First-principles data

crystal & symmetry & system & method & remark & result \\
\hline
HfSTe & P-3m1 & I substituting for Te, 1 in 8 & r2SCAN-L & - & density of states within about 0.4 eV of the Fermi level 0.330 states/eV per atom \\
Pt8Au & I4/mmm & neutral Pt vacancy (next to 1 Au and 11 Pt), 27-atom cell & PBEsol & - & density of states within about 0.4 eV of the Fermi level 1.428 states/eV per atom \\
Zr$_8$NbMoGa$_6$ & I$\bar{4}$2m & - & HSE06 & - & density of states within about 0.4 eV of the Fermi level 0.740 states/eV per atom; energy of mixing from Zr4NbGa3 and Zr4MoGa3 in the I4/mcm structure -4.380 meV/atom \\
SrRhPdP$_2$ & I$\bar{4}$m2 & (100) slab, 8.3 Å film & r2SCAN & - & mean distance to the nearest neighbour 2.484 Å; distance between the film's outermost nuclei 6.603 Å; shortest distance between two atoms 2.295 Å \\
K$_3$ZrTa$_2$O$_9$ & P$\bar{3}$m1 & neutral native O interstitial (O$_\text{i}$), 45-atom cell & SOGGA11 & - & density of states within about 0.4 eV of the Fermi level 0.488 states/eV per atom \\
TaNb$_3$Ru$_4$ & P4/mmm & (110) slab, 6.4 Å film & HSE12s & - & calculated band gap 0.00 eV \\
2H-YCuO2 & P63/mmc & Ti substituting for Y, 1 in 8 & PBEsol+U & - & net spin moment of the cell 1 μB; largest spin moment on one atom 0.935 μB \\
Al$_2$GaTe$_3$ & C2/m & - & SCAN & doubtful: it includes the strain energy of another functional's geometry & energy of formation -0.22 eV/atom \\
CrGa$_3$ & P4$_2$/mnm & - & LDA & - & calculated gap between filled and empty levels 0.068 eV \\
ScMo$_2$Al$_2$In$_2$ & Imm2 & - & LDA & - & density of states within about 0.4 eV of the Fermi level 0.521 states/eV per atom; energy of mixing from ScMo2Al4 and ScMo2In4 in the I4/mmm structure 36.27 meV/atom \\
LaAgF$_4$ & P4/mmm & (101) slab, 13.2 Å film & HISS & - & calculated smallest direct gap 5.838 eV \\
Sc$_2$HfB$_6$ & P6/mmm & (10$\bar{1}$0) slab, 14.1 Å film & r2SCAN+SOC & - & density of states within about 0.2 eV of the Fermi level 0.273 states/eV per atom \\
Cd$_3$Hg$_2$ZnS$_6$ & P3m1 & neutral S vacancy (V$_\text{S}$) (next to 3 Cd and 1 Hg), 48-atom cell & DD-r2SCANH & - & calculated widest gap near the Fermi level 1.844 eV; calculated gap between filled and empty levels 1.844 eV \\
Ge13Si & R3 & P substituting for Ge (site 1 of 5), 7.69% P & GFN1-xTB (tight binding) & - & calculated gap between filled and empty levels 0.000 eV \\
RbKMoCl$_4$Br$_2$ & C2 & - & optPBE-vdW & doubtful: it includes the strain energy of another functional's geometry & energy of formation -1.57 eV/atom \\
NbW$_2$Mo & Fm$\bar{3}$m & substitutional Ta on the Nb site (Ta$_\text{Nb}$), 25% Ta & LDA & - & density of states within about 0.4 eV of the Fermi level 0.426 states/eV per atom \\